amorphous Si3N4 with NH2 and NH surface densities of 4.3 and 4.3 nm⁻², respectively, surface N atom (bonded to 3 Si; 3.7 Å below the adsorbate-free surface's top heavy atom) beside intact adsorbed Hf(NMe2)4, at a coverage of 0.86/nm²; r²SCAN+rVV10 (remark: one small patch, and a learned potential made the glass; the surface is metastable, as it has a lower form; a bond of the surface opens); d_min(N–Si): 1.73 Å; N-Si bond length (max): 1.81 Å